PtAl (P213), free-standing 0.73 nm thick (100) film, 6 atomic layers, both faces Al/Pt-terminated and cut 0.92 Å above the next Al/Pt layer, with 4.2 O atoms/nm² adsorbed in an ordered layer on the top face by DFT (r2SCAN) → adsorption height of O relative to the highest film atom 0.78 Å, closest contact distance from adsorbed oxygen to any aluminum atom 1.78 Å, closest contact distance from adsorbed oxygen to any platinum atom 2.13 Å